Simulation summary

formula, system, functional, remark, "log10 of the net rate per site in s⁻¹ at 150 °C, ignoring competing reactions", "log10 of the net rate per site in s⁻¹ at 250 °C, ignoring competing reactions", "log10 of the net rate per site in s⁻¹ at 350 °C, ignoring competing reactions"
amorphous TiO2 film surface with an areal OH density of 4.1/nm², "reaction Ru(tmm)(CO)3 → Ru(tmm)(CO)2* + CO (Ru(tmm)(CO)3 = tricarbonyl(trimethylenemethane)ruthenium) at a full inhibitor layer of butylphosphonic acid (bound by BuPO3H2 + OH* → PC4H10O3* + H2O; 3.4 per nm²), 10 Pa gas pressure, 1.46 nm² cell", transition-state theory on r²SCAN+rVV10, not checked against measurements; one patch of a glass that a learned potential made; with estimated vibrations, -22.8, -18.6, -15.8